Calculated properties

r²SCAN gives a Zn atom (bonded to 3 O; to 4 O without the defect; 2.94 Å from the defect) at interstitial H (charge -1; as a hydroxyl; nearest metals In at 2.6 Å, Zn at 2.6 Å, In at 2.7 Å, In at 2.8 Å and Zn at 2.9 Å) in amorphous indium gallium zinc oxide with an atomic ratio of In:Ga:Zn = 10:1:1 (remark: not checked against measurements; a learned potential made the glass; it may ionize in a larger cell; metals trap two of the electrons, and in HSE06 such forms are almost never as stable as charge +1; without the cell's charged background, about 0.2 eV higher per unit of positive charge; with the core hole its sign may differ) a Zn 1s BE shift (initial state only) vs. mean Zn BE of the defect-free film of 0.56 eV and a defect-induced initial-state shift in the Zn 1s binding energy of the same atom of 0.30 eV.
harmonic transition-state theory on rev-vdW-DF2 gives the reaction SiFI* → SiI* + F* on Co/Si-terminated CoSi(100) (remark: this method missed its lab check on barriers) a log10(k1/s⁻¹), forward step, T = 200 °C of 5.1, a log10(k1/s⁻¹), forward step, T = 300 °C of 6.4, a log10(k1/s⁻¹), forward step, T = 400 °C of 7.4 and a lg(k_rev/s⁻¹) at 300 °C, site-normalised, unit coverages of 7.6.
PBEsol ΔSCF on r²SCAN+rVV10 geometries predicts that a Cl atom (bonded to 3 Ru of the surface) of the adsorbed product of the step WCl5 → WCl4* + Cl* on bare Ru(0001) slab (0.99 nm⁻² coverage) (remark: not checked against measurements; the product may have lower forms) has a Cl 2p3/2 binding energy shift relative to Cl bonded to H in gas-phase HCl (work function of the adsorbate-free surface added) of -3.24 eV.
harmonic transition-state theory on optB88-vdW//rev-vdW-DF2 predicts that the surface reaction NH3(ads) + O(ads) → NH2(ads) + OH(ads) on the Si-terminated (011) surface of MnP-type RhSi (lattice parameters b < a < c) (remark: the same calculation in rev-vdW-DF2 missed its lab check on barriers) has a lg(k_rev/s⁻¹) at 300 °C, site-normalised, unit coverages of 2.4.
DD-PBE0 on HSE06 geometries predicts that the complex formed by a Mg-on-Si substitution and an interstitial H atom (Mg_Si–H_i) in β-Si3N4 (charge 0, spin 1/2, about Cs symmetry, nucleus: N with 3 Si at 1.74 to 1.77 Å, 2.83 Å from the atom with the most spin, mean of 2 alike) has a ¹⁴N isotropic hyperfine coupling constant of 6.29 MHz, an axial part b of the ¹⁴N hyperfine interaction (A∥ = a_iso + 2b) of 5.07 MHz, a ¹⁴N NQCC of -1.47 MHz and a Voronoi spin population of the atom of 0.088 electrons.
PBEsol on HSE06 geometries predicts that an O vacancy (charge +2; 0.8 Å into the amorphous Al2O3 from the interface at the Ga face (0001) of Al0.25Ga0.75N; nearest its centre are Al at 2.1 Å, O at 2.2 Å and Al at 2.2 Å) in a stack of Al2O3 on (0001) Al0.25Ga0.75N (remark: atoms' shifts narrowly missed their lab check; one small model of the interface; the glass has partly ordered) has an initial-state contribution to the defect-induced N 1s binding-energy shift of an atom 2.5 Å from the defect's center of 1.43 eV, an initial-state contribution to the defect-induced O 1s binding-energy shift of an atom 2.6 Å from the defect's center of 1.05 eV, an initial-state contribution to the defect-induced O 1s binding-energy shift of an atom 2.9 Å from the defect's center of 0.78 eV, an initial-state contribution to the defect-induced Al 2p binding-energy shift of an atom 3.0 Å from the defect's center of 0.85 eV, a defect-induced O 1s core-level binding energy shift (initial-state approximation, single atom at 3.1 Å from the defect centre, lower-valued of 2 groups there) of 0.67 eV and a defect-induced initial-state O 1s binding-energy shift for one atom 3.1 Å from the defect center (higher-valued of 2 site types at that distance) of 0.85 eV.
a mean-field microkinetic model on rev-vdW-DF2 (worse than guessing on published processes) gives thermal ALD of Ir on Ir(111) from Ir(MeCp)(chd), then O2, then CH3OH (doses: 10 Pa for 2 s then 100 Pa for 10 s then 100 Pa for 10 s, with 5 s purges, chd: 1,3-cyclohexadiene) (remark: this model missed its lab check; the model has no sink for the precursor's carbon, so any that stays limits growth; etching; that may be false, as this functional puts deposition too far uphill; the outcome rests on a by-product's vapour pressure, which is very unsure; etching may be this functional's error) a net Ir gain per ALD cycle at a substrate temperature of 400 °C of -6.9 atoms/nm².
r²SCAN ΔSCF predicts that the complex formed by a W-on-In substitution and an In-site vacancy (W_In–V_In) in bixbyite In2O3 (charge 0, on the In site with 6 O at 2.18 Å and the In site with 6 O at 2.13 to 2.23 Å, atom: O with 1 W at 1.81 Å and 2 In at 2.25 to 2.48 Å, 1.8 Å from the defect) (remark: such values missed their lab check) has an O 1s core-level shift relative to the perfect crystal of 0.93 eV, an initial-state O 1s binding-energy shift with respect to the pristine crystal of 1.05 eV and a ΔEB(O 1s) due to final-state effects (vs. the pristine host) of -0.12 eV.
RPBE//rev-vdW-DF2 predicts that the reaction SiH* → H* + Si* on Mo(110) precovered with 14.3 Si per nm² (1.12 nm² cell) (remark: the surface itself rearranges) has an activation barrier relative to the adsorbed reactant of 0.32 eV and a transition-state destabilization relative to the clean surface, both energies referenced to the gas (positive = less stable) of 1.16 eV.
TASK on r²SCAN+rVV10 geometries predicts that a shorted FeCAP made of (001)-oriented Pca21 Hf0.5Zr0.5O2 and Mo(110) electrodes (film: ordered alloy of 8 cation planes, electrodes: bcc Mo strained to the film, interfaces: abrupt, single domain, P reference: cubic fluorite, added O at top interface: 1/6 per outermost cation, P direction: away from top interface) (remark: not checked against measurements) has a Δ(E_CBM − EF) at the top interface relative to the stoichiometric termination of -0.18 eV.
r²SCAN gives the 10 O atoms (those within 4 Å of the defect) at an O vacancy (charge 0; the missing O was bonded to 2 In and 1 Ga; nearest metals Ga at 1.4 Å, In at 1.7 Å, In at 2.3 Å, Ga at 3.3 Å and Zn at 3.8 Å) in amorphous InGaZnO4 of low density (4.75 g/cm³) (remark: not checked against measurements; a learned potential made the glass) an average initial-state O 1s core-level binding energy shift relative to the same atoms in the defect-free structure of 0.09 eV.
r²SCAN predicts that a Zn atom (bonded to 4 O; 3.26 Å from the defect) at an O vacancy holding two H (charge +2; as one H on metal and a hydroxyl; the missing O was bonded to 2 Ga and 1 Zn; nearest metals Ga at 1.4 Å, Zn at 1.9 Å, Ga at 2.3 Å, Zn at 3.6 Å and Zn at 3.6 Å) in amorphous GaZnO_x (Ga/Zn = 1/5) (remark: not checked against measurements; a learned potential made the glass; includes a lasting rearrangement of the glass; without the cell's charged background, about 0.2 eV higher per unit of positive charge; with the core hole its sign may differ) has a Zn 1s BE shift (initial state only) vs. mean Zn BE of the defect-free film of -0.26 eV and a defect-induced initial-state shift in the Zn 1s binding energy of the same atom of -0.02 eV.